First-principles data

With rev-vdW-DF2, we obtain for the reaction Ru(chd)* + O* → Ru* + cyclo[CH(O)CH2CH2CHCHCH]* on Ru(10-15) (chd: 1,3-cyclohexadiene) (remark: this method puts whole depositions too far uphill) a reaction energy E_rxn, non-interacting separate adsorbates of 1.35 eV.

Calculations on Si2H6* dissociation to SiH3SiH2* + H* on F/Mo(110) with 7.1 F atoms/nm² (simulation cell of 1.12 nm² in the surface plane) with optB88-vdW//rev-vdW-DF2 (remark: not checked against measurements; the layer rearranges into a higher form than its reference, and a lower one may exist; an adsorbate has partly split; an adsorbed state may be short-lived; it may split as it lands) yield a reaction energy E_rxn, non-interacting separate adsorbates of -1.02 eV.